First-principles data

## Ta3PtN (No. 11)
r2SCAN results
E_f: -0.80 eV per atom

## C14H22O4 (No. 2)
r²SCAN+rVV10 results
E_f: -0.26 eV per atom

## Zr2Mo (No. 12)
r2SCAN results
E_f: 0.04 eV per atom

## FeCoIr2 (I-4m2)
r2SCAN results
E_f: -0.02 eV per atom

## Ti4Ta2C3Sb3 (No. 15)
r2SCAN results
E_f: -0.67 eV per atom

## Ba2Pt4InSn3 (No. 115)
r2SCAN results
E_f: -0.85 eV per atom

## GeNbTe4 (Cmc21)
r²SCAN+rVV10 results
E_f: -0.28 eV per atom

## TlCrSeO6 (P312)
r2SCAN results
E_f: -1.18 eV per atom

## L12 Co3Pt
r2SCAN results
E_f: -0.08 eV per atom

## Rh4In3Sn (No. 139)
r2SCAN results
E_f: -0.48 eV per atom

## MgAg5Ga6 (No. 12)
r2SCAN results
E_f: 0.01 eV per atom

## Y3Mg3AgZn2 (No. 189)
r2SCAN results
E_f: -0.31 eV per atom

## Mg2Pd3Sn (No. 164)
r2SCAN results
E_f: -0.69 eV per atom

## MgCu2In (No. 225)
r2SCAN results
E_f: -0.09 eV per atom

## Y2Ga2Al3 (No. 12)
r2SCAN results
E_f: -0.54 eV per atom

## Ca2CuF6 (No. 136)
r2SCAN results
E_f: -3.35 eV per atom

## SrPd12Si6 (No. 166)
r2SCAN results
E_f: -0.68 eV per atom

## La3Rh8In (No. 160)
r2SCAN results
E_f: -0.58 eV per atom

## Pt4AgAu4 (No. 139)
r2SCAN results
E_f: 0.02 eV per atom

## La7OsBr12 (No. 148)
r²SCAN+rVV10 results
E_f: -1.90 eV per atom

## Ga2ZrI4Br2 (No. 12)
r²SCAN+rVV10 results
E_f: -0.82 eV per atom

## MgAu5In4 (No. 1)
r2SCAN results
E_f: -0.27 eV per atom

## Sc4AuC2S (No. 187)
r2SCAN results
E_f: -1.12 eV per atom

## Ta7Mo (No. 166)
r2SCAN results
E_f: -0.04 eV per atom

## GaAl2B28 (No. 1)
r2SCAN results
E_f: -0.02 eV per atom

## C15H11Br2CuN2O (No. 2)
r²SCAN+rVV10 results
E_f: -0.06 eV per atom

## FrF4 (No. 14)
r2SCAN results
E_f: -1.22 eV per atom

## AgAu3Al (P21/c)
r2SCAN results
E_f: -0.17 eV per atom

## Ba3Ag3Al (No. 12)
r2SCAN results
E_f: -0.24 eV per atom

## Ba5Pt2 (C2/c)
r2SCAN results
E_f: -0.58 eV per atom

## Rb3Pm3ThSe8 (No. 166)
r²SCAN+rVV10 results
E_f: -2.01 eV per atom

## BaSrZrS4 (I4mm)
r²SCAN+rVV10 results
E_f: -2.17 eV per atom